## BaCoIrO6 [P312]
r2SCAN+U results
nearest neighbours (Co–O): 1.87 Å
nearest neighbours (Ir–O): 1.90 Å
nearest neighbours (Ba–O): 2.68 Å

## CaAg<sub>2</sub>ZrF<sub>8</sub> (calcium silver zirconium fluoride) [No. 82]
r²SCAN results
nearest neighbours (Zr–F): 2.11 Å
nearest neighbours (Ag–F): 2.29 Å
nearest neighbours (Ca–F): 2.36 Å

## MnIn2O4 [Fd-3m]
r2SCAN+U results
nearest neighbours (Mn–O): 2.10 Å
nearest neighbours (In–O): 2.18 Å

## Y9In3N2 [P-3m1]
r²SCAN results
nearest neighbours (Y–N): 2.38 Å
nearest neighbours (Y–In): 3.42 Å

## Ca<sub>3</sub>LaTi<sub>4</sub>O<sub>12</sub> (calcium lanthanum titanium oxide) [No. 6]
r2SCAN+U results
nearest neighbours (Ti–O): 1.94 Å
nearest neighbours (Ca–O): 2.35 Å
nearest neighbours (La–O): 2.42 Å

## NiAl2O4 [P4122]
r2SCAN+U results
nearest neighbours (Al–O): 1.78 Å
nearest neighbours (Ni–O): 2.03 Å

## CsMgI3 [P63/mmc]
r2SCAN+rVV10 results
nearest neighbours (Mg–I): 2.91 Å
nearest neighbours (Cs–I): 4.08 Å

## BaMn<sub>3</sub>(PO<sub>4</sub>)<sub>3</sub> [No. 74]
r2SCAN+U results
nearest neighbours (P–O): 1.52 Å
nearest neighbours (Mn–O): 1.97 Å
nearest neighbours (Ba–O): 2.74 Å

## ScFe<sub>6</sub>Sn<sub>4</sub>Ge<sub>2</sub> (scandium iron tin germanide) [No. 191]
r²SCAN results
nearest neighbours (Fe–Ge): 2.51 Å
nearest neighbours (Fe–Sn): 2.76 Å
nearest neighbours (Sc–Sn): 2.86 Å

## Gd<sub>4</sub>GeO<sub>8</sub> [No. 62]
r²SCAN results
nearest neighbours (Ge–O): 1.76 Å
nearest neighbours (Gd–O): 2.22 Å

## YZn5 [P6/mmm]
r²SCAN results
nearest neighbours (Zn–Zn): 2.56 Å
nearest neighbours (Y–Zn): 3.04 Å

## LiUO3 [R3c]
r2SCAN+U results
nearest neighbours (Li–O): 1.94 Å
nearest neighbours (U–O): 2.16 Å

## SrBiO<sub>2</sub>(NO<sub>3</sub>) [No. 8]
r²SCAN results
nearest neighbours (N–O): 1.25 Å
nearest neighbours (Bi–O): 2.18 Å
nearest neighbours (Sr–O): 2.48 Å

## Ba3Y2WO9 [P-3m1]
r²SCAN results
nearest neighbours (W–O): 1.93 Å
nearest neighbours (Y–O): 2.15 Å
nearest neighbours (Ba–O): 2.90 Å

## AgScZrS4 [Imma]
r²SCAN results
nearest neighbours (Ag–S): 2.49 Å
nearest neighbours (Zr–S): 2.56 Å
nearest neighbours (Sc–S): 2.58 Å

## EuTiO<sub>3</sub>Cl [No. 12]
r²SCAN results
nearest neighbours (Ti–O): 1.84 Å
nearest neighbours (Eu–O): 2.20 Å
nearest neighbours (Eu–Cl): 2.94 Å

## SrLaMgTaO<sub>6</sub> [No. 7]
r²SCAN results
nearest neighbours (Ta–O): 1.97 Å
nearest neighbours (Mg–O): 2.08 Å
nearest neighbours (La–O): 2.41 Å
nearest neighbours (Sr–O): 2.50 Å

## Cu2ZnSnTe2Se2 [C2]
r2SCAN+rVV10 results
nearest neighbours (Cu–Se): 2.40 Å
nearest neighbours (Zn–Se): 2.47 Å
nearest neighbours (Cu–Te): 2.55 Å
nearest neighbours (Sn–Se): 2.60 Å

## Sr<sub>2</sub>Cu<sub>3</sub>O<sub>4</sub>Br<sub>2</sub> [No. 139]
r²SCAN results
nearest neighbours (Cu–O): 1.93 Å
nearest neighbours (Sr–O): 2.60 Å
nearest neighbours (Sr–Br): 3.18 Å

## Sr<sub>3</sub>Sc<sub>2</sub>MoO<sub>9</sub> (strontium scandium molybdenum oxide) [No. 12]
r²SCAN results
nearest neighbours (Mo–O): 1.90 Å
nearest neighbours (Sc–O): 1.97 Å
nearest neighbours (Sr–O): 2.50 Å

## TlSe-type indium monotelluride
r2SCAN+rVV10 results
nearest neighbours (In–Te): 2.83 Å

## CaSnTe<sub>2</sub> (calcium tin telluride) [No. 123]
r2SCAN+rVV10 results
nearest neighbours (Ca–Te): 3.17 Å
nearest neighbours (Sn–Te): 3.17 Å

## bonshtedtite (sodium iron carbonophosphate)
r2SCAN+U results
nearest neighbours (C–O): 1.28 Å
nearest neighbours (P–O): 1.53 Å
nearest neighbours (Fe–O): 2.07 Å
nearest neighbours (Na–O): 2.30 Å

## BaYAuSe<sub>3</sub> (barium yttrium gold selenide) [No. 63]
r2SCAN+rVV10 results
nearest neighbours (Au–Se): 2.58 Å
nearest neighbours (Y–Se): 2.89 Å
nearest neighbours (Ba–Se): 3.23 Å